rs-AlN doped with 2.08 cation% Be and 2.08 anion% O, zero stress, one Al47BeN47O special quasirandom structure (SQS) by DFT (LDA) (remark: the same calculation in r2SCAN+rVV10 missed its lab check) -> energy relative to the wurtzite phase 199.1 meV per formula unit